Calculated properties

compound & symmetry & method & volume [Å^3/atom] \\
\hline
Nb4CoSi (niobium cobalt silicide) & P4/mcc & GGA-PBEsol & 16 \\